Simulation summary

At the r2SCAN on r2SCAN+rVV10 geometries level, intact adsorbed Si2Cl6 on pristine TiN(100) (coverage 0.86 per nm²) (remark: partly dissociated, with a bond stretched by over 18%) shows a post-adsorption work function φ of 4.71 eV. According to PBEsol (partly with r2SCAN force constants) + T-matrix and Boltzmann transport, silicon-site gold in β-Si$_3$N$_4$ (charge -3, Au relaxed off the site, no free-carrier scattering, 1e20 defects/cm³) (remark: the same calculation in r2SCAN missed its lab check on dopants that give free carriers; the defect's scattering is probably a little low; this method makes the pure crystal's conductivity far too high) has an average defect scattering rate of 2 THz phonons from the force-constant difference alone of 3.7 ns⁻¹, an average defect scattering rate of 3 THz phonons from the force-constant difference alone of 44 ns⁻¹, an average defect scattering rate of 4 THz phonons from the force-constant difference alone of 180 ns⁻¹, an average defect scattering rate of 6 THz phonons from the force-constant difference alone of 270 ns⁻¹, an average defect scattering rate of 8 THz phonons from the force-constant difference alone of 250 ns⁻¹ and an average defect scattering rate of 12 THz phonons from the force-constant difference alone of 210 ns⁻¹. At the r2SCAN-D4//ωB97X-D3(BJ) level, the gas-phase ligand exchange Pt(CH3)3Cp + BH3 → PtH(CH3)2Cp + BH2CH3 (remark: not checked against measurements) shows an enthalpy of activation at 298 K (singlet pathway, from separated reactants) of 41.0 kJ mol⁻¹. At the HISS level, Rh on Zn's site in wurtzite ZnO in P63mc (net spin 1 μB at charge +2 and 2 μB at charge +1) shows a mass-weighted lattice relaxation ΔQ between the +2 and +1 charge states of 2.41 amu^½ Å and a ΔR$_{max}$ between charge states +2 and +1 of 0.24 Å. At the ωB97X-D3(BJ) level, gaseous SiCl4⁻ (doublet, anion of: silicon tetrachloride) shows a Hirshfeld charge on Si of 0.15 e, a least positive chlorine partial atomic charge (Hirshfeld) of -0.34 e, a most positive stockholder (Hirshfeld) charge of any Cl atom of -0.23 e, a spin population (Hirshfeld) of the silicon atom of 0.51, a lowest Hirshfeld atomic spin density among the Cl atoms of 0.04 and a highest chlorine atomic spin population (Hirshfeld) of 0.20. According to optB86b-vdW on r2SCAN geometries, tungsten-site nickel in WSi$_2$ in I4/mmm (rich limits set by the pure elements or spontaneous vacancies, ignoring other compounds) (remark: not checked against measurements; may not be converged with the cell's size) has a solution energy of Ni under W-rich conditions, relative to bulk Ni of 1.66 eV and a solution energy of Ni under Si-rich conditions, relative to bulk Ni of 0.74 eV. According to DFT (r2SCAN), a Zn atom (bonded to 4 O; 2.90 Å from the defect) at interstitial H (charge +1; as a hydroxyl; nearest metals Zn at 2.4 Å, Zn at 2.4 Å, Zn at 2.5 Å, Zn at 2.9 Å and Zn at 2.9 Å) in amorphous InZnO_x (In/Zn = 1/3) (remark: not checked against measurements; a learned potential made the glass; without the cell's charged background, about 0.2 eV higher per unit of positive charge; with the core hole its sign may differ) has an initial-state chemical shift of the Zn 1s binding energy from its mean in the defect-free film of 0.04 eV and an initial-state zinc 1s core-electron binding energy minus that of the same atom without the defect of 0.03 eV. According to ωB97M-V/SMD//B3LYP-D4 with no outer waters, the formation of trigonal bipyramidal [MoOCl$_2$(H$_2$O)$_2$] (singlet) from distorted octahedral [MoOCl$_2$(H$_2$O)$_3$] (singlet) in water (balanced by liquid water) (remark: not checked against measurements) has a standard Gibbs free energy change at 25 °C of 7.1 kJ mol⁻¹. At the HSE06 on r2SCAN geometries level, a Zn atom (bonded to 4 O; 2.70 Å from the defect) at interstitial H (charge -1; as H on metal; nearest metals Ga at 1.7 Å, Zn at 1.7 Å, Ga at 2.5 Å, Zn at 2.7 Å and Ga at 3.0 Å) in amorphous indium gallium zinc oxide with an atomic ratio of In:Ga:Zn = 1:2:1 (remark: such values missed their lab check; a learned potential made the glass; usually not the lowest form at this charge; includes a lasting rearrangement of the glass; the sign means little, as η is near 1) shows a C_Q (e²qQ/h) of ⁶⁷Zn of 22.3 MHz. According to r2SCAN+rVV10, tellurium-site fluorine in monoclinic As$_2$Te$_3$ (on the 4i site with 3 As neighbours at a mean 2.82 Å) has a Q$_{Bader}$(F), q = +1 of -0.71 e and a Q$_{Bader}$(F), q = -1 of -0.73 e. At the TASK level, an N vacancy near the interface of SiO2 on Si3N4 (3.6 Å into the amorphous Si3N4 from interface 2, at a site bonded to 3 Si) (remark: one site in one model; shallow levels aren't counted) shows a preferred charge state for a Fermi level at the valence band top of amorphous Si$_3$N$_4$ of 1 e and a stable charge state at the CBM of amorphous Si$_3$N$_4$ of -2 e. At the rev-vdW-DF2 level, CH$_3$I on Al/Ir-terminated IrAl(110) shows a shortest I–Ir bond length between adsorbate and surface of 2.70 Å, a C–H bond distance in the adsorbate of 1.09 Å and a C–I bond distance in the adsorbate of 2.18 Å.